DFT (PBEsol) run on tetragonal Mg₂Fe₂SnGe in P4mm, No. 99 finished: net moment = 0.00 μB/atom
r2SCAN+rVV10 run on orthorhombic Ru₃P₄ in Pbam, No. 55 finished: net moment = 0.00 μB/atom
r2SCAN+U run on NiCr2GeO6 in R3 finished: net moment = 0.40 μB/atom
r2SCAN+rVV10 run on RhVS3 in P2/m finished: net moment = 0.00 μB/atom
r2SCAN+rVV10 run on Bi2WO7 in Cc finished: net moment = 0.00 μB/atom
DFT (r2SCAN) run on CaB2TeO6 in P1 finished: net moment = 0.00 μB/atom
DFT (r2SCAN) run on monoclinic SrLaCrRuO₆ in P2, No. 3 finished: net moment = 0.00 μB/atom
r2SCAN+U run on monoclinic Co₂As₂O₇ in C2, No. 5 finished: net moment = 0.00 μB/atom
rev-vdW-DF2 run on Ge2SeS in P21/m finished: net moment = 0.00 μB/atom
DFT (r2SCAN) run on tetragonal Lu₂BeO₄ in I4̄2d, No. 122 finished: net moment = 0.00 μB/atom
DFT (r2SCAN) run on tetragonal CaY₂O₄ in I4̄2d, No. 122 finished: net moment = 0.00 μB/atom
DFT (r2SCAN) run on V6ZnSn in I41/amd finished: net moment = 0.00 μB/atom